r2SCAN run on Zn3Mg4O7 in R-3m, R-3m chemical order, 29% hetero-pairs finished: energy per atom referenced to the R-3m-ordered phase with 14% unlike pairs = -0.968 meV/atom